Computed values

KCON5 (space group P21/c) was studied in r2SCAN meta-GGA, where its electron density-of-states effective mass equals 9.6 m_0, its effective density of states in the conduction band at 300 K equals 7.4e+20 cm^-3, its energy of the next conduction band above the lowest one equals 0.00 eV, its hole effective mass m_h* equals 13 m_0, its m_dh* equals 16 m_0 and its valence band effective density of states N_v at 300 K equals 1.6e+21 cm^-3.
C5HBrClN3S (space group P2_1/c, monoclinic) was studied in r2SCAN+rVV10, where its electron density-of-states effective mass equals 5.0 m_0, its effective density of states in the conduction band at 300 K equals 2.8e+20 cm^-3, its energy of the next conduction band above the lowest one equals 0.00 eV, its hole effective mass m_h* equals 6.0 m_0, its m_dh* equals 5.1 m_0 and its valence band effective density of states N_v at 300 K equals 2.9e+20 cm^-3.
GdSbTe3 (space group R3m, rhombohedral) was studied in r2SCAN+rVV10, where its electron density-of-states effective mass equals 1.8 m_0, its effective density of states in the conduction band at 300 K equals 6.2e+19 cm^-3, its CB1–CB2 separation within the CBM spin channel equals 0.13 eV, its hole effective mass m_h* equals 0.59 m_0, its m_dh* equals 1.2 m_0 and its valence band effective density of states N_v at 300 K equals 3.4e+19 cm^-3.
Within r2SCAN+rVV10, C26H39Cl2N2O4Sc (space group C2, monoclinic) is found to have an electron density-of-states effective mass of 16 m_0, an effective density of states in the conduction band at 300 K of 1.7e+21 cm^-3, an energy of the next conduction band above the lowest one of 0.27 eV, a hole effective mass m_h* of 30 m_0, a m_dh* of 12 m_0 and a valence band effective density of states N_v at 300 K of 1.1e+21 cm^-3.
PbAgLi2F8 (space group Cmmm, orthorhombic) was studied in r2SCAN meta-GGA, where its electron density-of-states effective mass equals 23 m_0, its effective density of states in the conduction band at 300 K equals 2.8e+21 cm^-3, its CB1–CB2 separation within the CBM spin channel equals 0.91 eV, its hole effective mass m_h* equals 6.7 m_0, its m_dh* equals 16 m_0 and its valence band effective density of states N_v at 300 K equals 1.5e+21 cm^-3.
BaSe2S (space group Cc, monoclinic) was studied in r2SCAN+rVV10, where its electron density-of-states effective mass equals 2.1 m_0, its effective density of states in the conduction band at 300 K equals 7.5e+19 cm^-3, its energy of the next conduction band above the lowest one equals 0.52 eV, its hole effective mass m_h* equals 0.87 m_0, its m_dh* equals 1.7 m_0 and its valence band effective density of states N_v at 300 K equals 5.4e+19 cm^-3.
Within r2SCAN meta-GGA, Na2S3 (space group C2/c, monoclinic) is found to have an electron density-of-states effective mass of 4.8 m_0, an effective density of states in the conduction band at 300 K of 2.6e+20 cm^-3, an energy of the next conduction band above the lowest one of 0.62 eV, a hole effective mass m_h* of 1.3 m_0, a m_dh* of 2.0 m_0 and a valence band effective density of states N_v at 300 K of 7.1e+19 cm^-3.
KHoC2O6 (space group C2/c, monoclinic) was studied in r2SCAN meta-GGA, where its electron density-of-states effective mass equals 1.3 m_0, its effective density of states in the conduction band at 300 K equals 3.9e+19 cm^-3, its energy of the next conduction band above the lowest one equals 0.28 eV, its hole effective mass m_h* equals 3.3 m_0, its m_dh* equals 4.4 m_0 and its valence band effective density of states N_v at 300 K equals 2.3e+20 cm^-3.